DFT results

the reaction Al(N(CH3)2)Br2* → AlBr2* + N(CH3)2* on Al-terminated Al3Ti(110); optB88-vdW//rev-vdW-DF2 (remark: the same calculation in rev-vdW-DF2 missed its lab check); activation barrier from the adsorbed reactant: 0.90 eV; energy of the transition state relative to the gas-phase reactant: -1.67 eV
elementary step Ta((CH₃)₃CN)(NH₃)* → Ta(NH₃)* + (CH₃)₃CN* over ε-TaN(101̄1) with N termination; r2SCAN+rVV10//rev-vdW-DF2 (remark: the same calculation in rev-vdW-DF2 missed its lab check; the saddle has no imaginary mode on a rigid slab); activation barrier from the adsorbed reactant: 0.95 eV
reaction HCl* → Cl* + H* on Si-terminated CoSi2(111) precovered with 5.4 SiCl per nm², periodic surface cell of 1.12 square nanometres; r2SCAN+rVV10//rev-vdW-DF2 (remark: the same calculation in rev-vdW-DF2 missed its lab check on clean surfaces' barriers); activation barrier from the adsorbed reactant: 0.28 eV; reverse activation barrier from the separately adsorbed products: 1.23 eV; energy of the transition state relative to the gas-phase reactant: -0.05 eV; energy of the transition state less that on the clean surface, both relative to the gas: -0.05 eV
the reaction SiFN(CH3)2* → SiN(CH3)2* + F* on Si-terminated NiSi2(111); optB88-vdW//rev-vdW-DF2 (remark: the same calculation in rev-vdW-DF2 missed its lab check); activation barrier from the adsorbed reactant: 0.96 eV
surface reaction CH₃CCH* → CH₂CCH* + H* on the Si-terminated IrSi(011) surface (axes b < a < c); rev-vdW-DF2 (remark: this method missed its lab check); activation barrier from the adsorbed reactant: 0.98 eV; energy of the transition state relative to the gas-phase reactant: -1.17 eV
the reaction CH3CHO* → CH3CO* + H* on Rh(111); RPBE//rev-vdW-DF2 (remark: the saddle is mainly another motion than the bond's breaking); activation barrier from the adsorbed reactant: 0.15 eV; energy of the transition state relative to the gas-phase reactant: 0.17 eV
elementary step CH₃CH₂CH₂* + * → CH₃CHCH₂* + H* on Ir(111); optB88-vdW//rev-vdW-DF2 (remark: the same calculation in rev-vdW-DF2 missed its lab check); activation barrier from the adsorbed reactant: 0.46 eV
breakdown of SiCl₂CH₂CHCH₂ already adsorbed on Co/Si-terminated CoSi(100) into CH₂CHCH₂* and SiCl₂*; optB88-vdW//rev-vdW-DF2 (remark: the same calculation in rev-vdW-DF2 missed its lab check); activation barrier from the adsorbed reactant: 0.88 eV